Computed values

r2SCAN run on Mg2HfSn (P4/mmm, no. 123) finished: mean imaginary dielectric constant ε₂ due to interband transitions at wavelengths of 800 to 2500 nm = 19
r2SCAN run on W3P (I-42m, no. 121) finished: mean imaginary dielectric constant ε₂ due to interband transitions at wavelengths of 800 to 2500 nm = 60
r2SCAN+rVV10 run on PdV2Se2S4 (C2/m, no. 12) finished: mean imaginary dielectric constant ε₂ due to interband transitions at wavelengths of 800 to 2500 nm = 11
r2SCAN run on Sc2Bi (I4/mmm, no. 139) finished: mean imaginary dielectric constant ε₂ due to interband transitions at wavelengths of 800 to 2500 nm = 16
r2SCAN run on Ba4Pd2Au (I-42d, no. 122) finished: mean imaginary dielectric constant ε₂ due to interband transitions at wavelengths of 800 to 2500 nm = 25
r2SCAN run on Li2Pd5Sn (I4/mmm, no. 139) finished: mean imaginary dielectric constant ε₂ due to interband transitions at wavelengths of 800 to 2500 nm = 44
r2SCAN run on HfMnPt2 (P4/mmm, no. 123) finished: mean imaginary dielectric constant ε₂ due to interband transitions at wavelengths of 800 to 2500 nm = 37
r2SCAN run on SrCa2Cu2Ge2 (R-3m, no. 166) finished: mean imaginary dielectric constant ε₂ due to interband transitions at wavelengths of 800 to 2500 nm = 6.6